Calculated properties

tetragonal SrTiO3 [I4/mcm, tetragonal], Ni_Ti defect, charge -1, spin 1/2, about C1 symmetry, nucleus: O with 1 Ni at 1.90 Å, 1 Ti at 1.99 Å and 4 Sr at 2.65 to 2.77 Å, 1.9 Å from the atom with the most spin
functional: HSE06 hybrid DFT
remark: some of the distortion may be the host's own
p contribution to the site's PAW-sphere spin magnetisation: -0.029 electrons

reconstructed amorphous Al2O3 with F, recoil ejection of AlF from the surface, kick away from the surface along its normal, on AlF as a whole incl. bridging ligands, 4 Al-O, 1 Al-F and 1 F-Al anchoring bonds, Al 2.99 Å below the topmost atom, 1.11 nm² cell, 0 K
functional: r2SCAN+rVV10 on r2SCAN geometries
remark: not checked against measurements; a learned potential made the glass
energy required to fully detach neutral AlF without re-optimisation of either fragment: 13.66 eV

diamond cubic Si [Fd-3m], Au on Si's site next to Se on Si's site, charge 0, spin 1/2, about Cs symmetry, nucleus: Si with 3 Si at 2.32 to 2.36 Å and 1 Au at 2.37 Å, 2.37 Å from the atom with the most spin, mean of 2 alike
functional: r2SCAN on HSE06 geometries
remark: sensitive to the k-mesh
spin density integrated over the atom's Voronoi cell: 0.182 electrons

oxygen vacancy with incorporated nitrogen near the interface between amorphous Al2O3 and the amorphous InGaZn4O7 beneath it, 2.2 Å into the a-InGaZn4O7 from interface 1
functional: HSE06 hybrid DFT
remark: one site in one model; the defect moves or rebonds away from this site; this method missed its lab check
A_iso(14N) of the atom with the highest spin population, q = +4: 47.8 MHz

polar orthorhombic (Pca21) HfO2 with Se on 3.12% of the anion sites, stress-free, Hf32O62Se2 cell, uniform polarization reversal through the tetragonal structure
functional: r2SCAN+rVV10
remark: the tetragonal structure is distorted
average relative displacement of anions and cations on polarization reversal: 0.669 angstrom
mean effective charge of an anion over its switching displacement: -1.94 e

ScAl7N8 [Cm], Nb on Sc's site, an ordered alloy
functional: DD-RSH-CAM
distance between Nb and its nearest neighbor N in the -1 charge state: 2.07 angstrom
displacement of Nb from the lattice site in charge state -1: 0.21 angstrom

Al2O3-covered Al0.25Ga0.75N(0001), O atom (bonded to 3 Al at 1.73 to 1.94 Å; 1.9 Å from the defect's centre; 4.2 Å into the amorphous Al2O3 from the interface at the Ga face (0001) of Al0.25Ga0.75N) at an O vacancy (charge 0; 2.7 Å into the amorphous Al2O3 from the interface at the Ga face (0001) of Al0.25Ga0.75N) in a stack
functional: HSE06 hybrid DFT
remark: one small model of the interface; the glass has partly ordered; atoms move off their sites
ground-state IAO charge of O: -0.93 e

orthorhombic (Pca2_1) Hf0.5Zr0.5O2(001) ferroelectric capacitor with Mo(110) electrodes at zero bias, thickness 8 cation layers, ordered alloy, in-plane biaxial strain +2%, bcc-Mo strained to the film's lattice, single domain, abrupt interfaces, cubic fluorite as the polarization reference
functional: PBEsol on r2SCAN+rVV10 geometries
remark: the same calculation in r2SCAN+rVV10 missed its lab check; includes any change in the interface's bonding
change in electron Schottky barrier height on polarization reversal (P away from minus toward the electrode): -0.15 eV

O2 on GaAs(100)-(2×2) whose outermost layer consists of As-S pairs, coverage 0.78 per nm², reacted: split into 2 × O (on As and Ga), 1 O-O bond opened
functional: r2SCAN+rVV10
remark: not checked against measurements; other products may be lower
adsorption energy with surface reaction, referenced to the gas-phase molecule (exothermic negative): -3.56 eV

amorphous In-Zn-O with In:Zn = 1:5, O atom (bonded to 4 Zn; 2.90 Å from the defect) at an O vacancy holding two H (charge +2; as one H on metal and a hydroxyl; the missing O was bonded to 4 Zn; nearest metals Zn at 1.9 Å, Zn at 2.0 Å, Zn at 2.2 Å, Zn at 2.4 Å and Zn at 2.7 Å)
functional: LAK on r2SCAN geometries
remark: such values missed their lab check; a learned potential made the glass
¹⁷O quadrupolar coupling constant C_Q: 0.71 MHz

4H-SiC [P63mc], Be on Si's site next to Ge on Si's site, 4H polytype, charge -1, spin 1/2, on the hexagonal site of Si and the hexagonal site of Si, about C1 symmetry, nucleus: Si with 4 C at 1.85 to 1.90 Å, 1.85 Å from the atom with the most spin, mean of 2 alike
functional: r2SCAN on HSE06 geometries
spin density integrated over the atom's Voronoi cell: 0.001 electrons

Cu at the Mo(110)/N-terminated wurtzite AlN(000-1) coincidence interface, interfacial solute density of one atom per 0.84 nm², 6:5 surface cells in coincidence at 19.5°, AlN side strained by 1.4% and -0.6%
functional: DFT (PBEsol)
remark: the same calculation in r2SCAN missed its lab check; an idealized interface, with no sites tried inside the AlN
Rice-Wang change in work of separation per solute atom, solute on the Mo fracture surface (negative if embrittling): -0.03 eV

monoclinic HfO2 [P2_1/c, monoclinic], Cu_i–Lu_Hf center, charge -1, spin 1/2, about C1 symmetry, nucleus: O with 4 Hf at 2.08 to 2.30 Å and 1 Cu at 2.22 Å, 2.22 Å from the atom with the most spin
functional: r2SCAN on HSE06 geometries
remark: this charge is never the stable one; in a test radical the isotropic part was over 25% off the all-electron value
isotropic hyperfine parameter a for ¹⁷O: -56.9 MHz
¹⁷O dipolar hyperfine coupling T (A∥ = a_iso + 2T): -10.2 MHz

cyclo-C(CH2CH3)(SiH2)CHCHCHCH adsorption structure on CoSi2(110) with Co/Si surface termination
functional: rev-vdW-DF2
max. Si-H bond length (adsorbate): 1.69 angstrom

amorphous InGaZnO4 with 6.9 OH/nm², band of the rock of SiH2 bonded to two O (mixed with the skeletal bend at SiH2 bonded to two O; one mode per cell) at the reacting site after the step O-H* + O-SiH2(NEt2)* → (O)2SiH2* + HNEt2 (earlier: SiH2(NEt2)2 binds at O-H and loses NEt2 as HNEt2), simulation cell of 1.2 nm²
functional: r2SCAN+rVV10
remark: such values missed their lab check in r2SCAN+rVV10; one small patch, and a learned potential made the glass; the product may have lower forms
vibrational frequency in the harmonic approximation: 689 1/cm

the aqueous cleavage of the Si-Ge bond of Si(OH)F2-GeH3 (a cluster model of SiGe) by OH⁻, 3 further explicit waters, etchant at 1 mol/L, associative path
functional: r2SCAN-D4/SMD//B3LYP-D4
remark: this method missed its lab check; the change with temperature is unreliable; ωB97M-V's barriers for Ge and SiGe are far above those from measured etch rates
log₁₀(k_TST/s⁻¹) per bond (80 °C, [etchant] = 1 M): 6.2

cubic Pd [Fm-3m, cubic], Pd-site Sn impurity at the edge dislocation (b = 1/2⟨110⟩), b = 1/2⟨110⟩, ξ ∥ ⟨112⟩, (111) glide plane, defect repeated periodically every 9.5 Å along the line
functional: DFT (PBEsol)
remark: the same calculation in r2SCAN missed its lab check in other metals
segregation energy to the dislocation, sign chosen so that positive means attraction: 0.20 eV

surface reaction between Al(CH3)2* and MoO2I2* giving Al(CH3)2I* and MoO2I* on molybdenum (111)
functional: harmonic transition-state theory on rev-vdW-DF2
remark: this method missed its lab check on barriers; a pose with a barely broken bond is lower; the barrier may be far too high, as the path may not begin at the reactant's lowest pose; the path's real top is probably higher; only an estimate, as no saddle converged
log10 of the reverse reaction rate per site in s⁻¹ at unit coverages and 300 °C: 1.7

clean (111) surface of rhodium, P atom (bonded to 3 Cl, and to Rh of the surface) of intact adsorbed PCl3, θ = 1.01 nm⁻²
functional: r2SCAN+rVV10
remark: at best metastable, as a reacted form is lower
d_min(P–Cl): 2.05 angstrom
longest P–Cl bond length: 2.16 angstrom
d(P–Rh_surf): 2.10 angstrom
Δz above the uppermost heavy atom of the adsorbate-free surface: 2.2 angstrom

gaseous CH3CF2CH3, name: 2,2-difluoropropane
functional: binary-encounter-Bethe (BEB) theory on G0W0 levels//ωB97X-D3(BJ)
remark: not checked against measurements
total electron ionization cross section at 15 eV: 0.258 Å²
total electron ionization cross section at 20 eV: 1.95 Å²
total electron ionization cross section at 30 eV: 5.15 Å²
total electron ionization cross section at 50 eV: 8.36 Å²
total electron ionization cross section at 70 eV: 9.46 Å²
total electron ionization cross section at 100 eV: 9.73 Å²

adsorbate-free Ge(100) with buckled Ge-Ge dimers in a p(2×2) arrangement, F atom (in F4W; bonded to W; F-W 1.93 Å; one of 2 alike) of the adsorbed product of the step WF5* → WF4* + F* (earlier: WF6 dissociates at its bond to F), θ = 0.78 nm⁻²
functional: r2SCAN on r2SCAN+rVV10 geometries
remark: the product may have lower forms; less sure, as electrons probably drifted into a level that the hole pulls down
F Bader charge (core-hole state, incl. hole charge): -0.02 e
Bader electrons gained by the adsorbate upon core-hole creation (overestimates the charge transfer): 0.47

amorphous In-Ga-O with In:Ga = 2:1, Ga atom (bonded to 6 O; 3.39 Å from the defect) at interstitial H (charge -1; as H on metal; nearest metals In at 1.9 Å, In at 1.9 Å, Ga at 2.3 Å, In at 3.2 Å and Ga at 3.3 Å)
functional: r2SCAN meta-GGA
remark: such values missed their lab check; a learned potential made the glass; usually not the lowest form at this charge; the sign means little, as η is near 1
⁷¹Ga C_Q: -10.8 MHz
EFG asymmetry parameter η: 0.98

O vacancy with 2 H atoms added near the interface between orthorhombic Hf0.5Zr0.5O2(100) and amorphous SiO2, 3.0 Å from interface 1, on the orthorhombic Hf0.5Zr0.5O2 side
functional: HISS
remark: one site in one model; a nearby site is lower; a lower state of another sort isn't counted; the passivant doesn't stay bonded at the defect; its depth differs with its charge; not checked against measurements
binding energy (positive if bound) relative to 2 free H atoms (Fermi level at the VBM of orthorhombic Hf0.5Zr0.5O2): 11.25 eV
binding energy (positive if bound) relative to 2 free H atoms (Fermi level at mid-gap of orthorhombic Hf0.5Zr0.5O2): 4.81 eV

H2O2/NH3 oxidation of the Ge-Ge bond in Ge(GeH3)2(OH)-GeH3, a cluster model of germanium, in water, stepwise oxidation mechanism, with 3 additional explicit waters, etchant as a preformed complex at 1 M
functional: ωB97M-V/SMD//B3LYP-D4
remark: this method missed its lab check; in ωB97M-V/SMD it lies below a neighboring minimum, so is no barrier from that side
relative Gibbs energy of TS1 (Ge-O bond forming and H transfer, 25 °C, separated reactants taken as zero): 33.4 kJ mol⁻¹